[r²SCAN] Ba2Mg12Si7 (P-6): Ba 5p PDOS per atom integrated over occupied states = 6.0, normalized first moment of the occupied Ba 5p projected density of states about the VBM = -14.00 eV, Si 3p PDOS per atom integrated over occupied states = 4.5, normalized first moment of the occupied Si 3p projected density of states about the VBM = -2.37 eV
[r²SCAN+rVV10] monoclinic KTlGa2I4 (P2/m): K 3p PDOS per atom integrated over occupied states = 6.0, normalized first moment of the occupied K 3p projected density of states about the VBM = -13.77 eV, Tl 6s PDOS per atom integrated over occupied states = 2.0, normalized first moment of the occupied Tl 6s projected density of states about the VBM = -4.66 eV, Tl 6p PDOS per atom integrated over occupied states = 1.0, Ga 4s PDOS per atom integrated over occupied states = 2.0
[r²SCAN] orthorhombic Ni14CuSi (Amm2): Ni 3d PDOS per atom integrated over occupied states = 8.8, centre of gravity of the occupied Ni 3d states with respect to the Fermi energy = -2.28 eV, Cu 3d PDOS per atom integrated over occupied states = 9.7, centre of gravity of the occupied Cu 3d states with respect to the Fermi energy = -3.41 eV, Si 3p PDOS per atom integrated over occupied states = 3.2, centre of gravity of the occupied Si 3p states with respect to the Fermi energy = -5.17 eV
[r²SCAN] rhombohedral MgSn(BO3)2 (R-3): Sn 5s PDOS per atom integrated over occupied states = 0.7, normalized first moment of the occupied Sn 5s projected density of states about the VBM = -7.00 eV, Sn 5p PDOS per atom integrated over occupied states = 0.9, normalized first moment of the occupied Sn 5p projected density of states about the VBM = -4.55 eV, B 2p PDOS per atom integrated over occupied states = 1.0, normalized first moment of the occupied B 2p projected density of states about the VBM = -4.36 eV
[r²SCAN] monoclinic Hf3ZrN (Cm): Hf 5d PDOS per atom integrated over occupied states = 2.8, centre of gravity of the occupied Hf 5d states with respect to the Fermi energy = -1.84 eV, Zr 4d PDOS per atom integrated over occupied states = 3.0, centre of gravity of the occupied Zr 4d states with respect to the Fermi energy = -1.36 eV, N 2p PDOS per atom integrated over occupied states = 4.1, centre of gravity of the occupied N 2p states with respect to the Fermi energy = -5.13 eV
[r²SCAN] rhombohedral PdPt2Ag4 (R-3m): Pd 4d PDOS per atom integrated over occupied states = 9.4, centre of gravity of the occupied Pd 4d states with respect to the Fermi energy = -2.28 eV, Pt 5d PDOS per atom integrated over occupied states = 9.1, centre of gravity of the occupied Pt 5d states with respect to the Fermi energy = -2.67 eV, Ag 4d PDOS per atom integrated over occupied states = 9.9, centre of gravity of the occupied Ag 4d states with respect to the Fermi energy = -4.59 eV
[r²SCAN] cubic U4Ru7Ge6 (Im-3m): Ge 4s PDOS per atom integrated over occupied states = 1.2, centre of gravity of the occupied Ge 4s states with respect to the Fermi energy = -9.12 eV, Ge 4p PDOS per atom integrated over occupied states = 2.6, centre of gravity of the occupied Ge 4p states with respect to the Fermi energy = -3.31 eV
[r²SCAN] monoclinic La3Pt2Ge4 (C2/m): La 5d PDOS per atom integrated over occupied states = 2.1, centre of gravity of the occupied La 5d states with respect to the Fermi energy = -2.52 eV, La 4f PDOS per atom integrated over occupied states = 0.2, centre of gravity of the occupied La 4f states with respect to the Fermi energy = -1.84 eV, Pt 5d PDOS per atom integrated over occupied states = 8.9, centre of gravity of the occupied Pt 5d states with respect to the Fermi energy = -3.72 eV